Compound	Symmetry	Theory	Result
RhClBr2	C2/m	MACE-MPA-0+D3(BJ) (machine-learned potential)	formation energy -0.77 eV/atom
CaF2	Fm-3m, cubic	AM05	lowest optical phonon at the zone centre (negative if imaginary) 252.0 cm⁻¹